Simulation summary

Tl2MoS4 (#121) / HSE06 hybrid DFT / calculated minimum direct band gap 2.26 eV
WTeSe (#164) / HSE06 hybrid DFT / calculated minimum direct band gap 1.80 eV
TlAlS2 (#12) / HSE06 hybrid DFT / calculated minimum direct band gap 3.27 eV / mass per unit volume 4.40 g/cc / E_hull (compound itself excluded from the hull) 15 meV per atom
Cd(NH3)2Br2 (#63) / r2SCAN+rVV10 / calculated minimum direct band gap 3.80 eV
AgCu2I3 (Imm2) / HSE06 hybrid DFT / calculated minimum direct band gap 2.49 eV
bismuth trichloride (BiCl3) (#62) / r2SCAN+rVV10 / calculated minimum direct band gap 3.82 eV
Mg2ZnO3 (#71) / HSE06 hybrid DFT / calculated minimum direct band gap 5.38 eV
orthorhombic lanthanum gallate / r2SCAN meta-GGA / calculated minimum direct band gap 4.51 eV [experiment: band gap = 4.4 eV (orthorhombic perovskite)]